First-principles data

r2SCAN predicts that O4PTl3 [P6_3] has a ΔHf of -1.72 eV/atom.
HSE06 predicts that a film with its surfaces parallel to the (10-10) planes of Ga3Pt2Sc3 (around 12 Å in thickness, indices relative to the ordered structure's axes, outermost Pt exchanged for Ir) has a mean density of states in a window of roughly ±0.2 eV centred on EF of 0.431 states/eV per atom.
HSE06 predicts that the (010) surface of BiInSn3 [P2_1/m] (8.0 Å thick) has a calculated electronic band gap of 0.00 eV.
r2SCAN gives Cu2PdSc3Zn3 [P-62m] a mean density of states in a window of roughly ±0.4 eV centred on EF of 0.688 states/eV per atom.
vdW-DF-cx predicts that Co incorporated on the Pt sublattice in Mg5PtRh2 [Pbam] (1 out of 4) has a mean density of states in a window of roughly ±0.4 eV centred on EF of 0.428 states/eV per atom.
HSE06 gives the (001) surface of AlO5Ti2 [Cmcm] (4.8 Å thick) a calculated electronic band gap of 0.00 eV.
MS0 predicts that Al3La2MgPt2 [Cm] (remark: doubtful: it includes the strain energy of another functional's geometry) has a ΔHf of -0.93 eV/atom.
optPBE-vdW gives neutral Te on the Ge site (site 5 of 6) in Ge6SSnTe6 [Cm] (pure-element reservoirs, 42-atom supercell) (remark: doubtful: it includes the strain energy of another functional's geometry) an E_form of 1.50 eV.
PET-OMat-S (machine-learned potential) predicts that P incorporated on the As sublattice (site 1 of 3) in As5Ga4In2Sb [C2] (1 out of 10) has a ΔE_sub of -0.01 eV.
mBEEF gives Mn incorporated on the Ti sublattice (15-fold site) in Sn3Ti5 [P6_3/mcm] (1 out of 20) (remark: doubtful: it includes the strain energy of another functional's geometry) a ΔE_sub of 0.81 eV.
PBEsol+DMFT gives a neutral missing Ni atom (next to 8 Ni and 2 P) in HfNi11P [C2/m] (26 atoms/cell) a maximum long-time d-shell magnetic moment in the paramagnetic phase of 0.212 μB and a largest instantaneous d-electron local moment of 1.031 μB.
HSE06 gives a neutral missing Si atom in Ba2CuGeSi2 [Fmmm] (pure-element reservoirs, 24-atom supercell) (remark: doubtful: it includes the strain energy of another functional's geometry) an E_form of 2.02 eV.